| Formula | Symmetry | measured | Theory | Result |
|---|---|---|---|---|
| Mg₂SnSiN₄ | I4̄2m | - | Slack's formula on r2SCAN's elastic constants | lattice thermal conductivity estimated with the Slack equation at 300 K 18.5 W m-1 K-1 |
| NaPb₃O₆ | R3 | - | vdW-DF-cx | formation energy from the elements -1.07 eV per atom |
| CeCr(BO₃)₂ | R3̄ | - | r2SCAN+U | shear modulus μ 59 GPa; Young's modulus of elasticity 158 GPa |
| Ba₂SiTe₄ | P2₁/m | density = 5.2 g/cm³ (monoclinic, calculated from lattice parameters, X-ray) | HSE06 | theoretical min. direct gap 1.93 eV; theoretical density 5.07 g/cm3; formation energy with respect to competing phases 0 meV atom⁻¹ |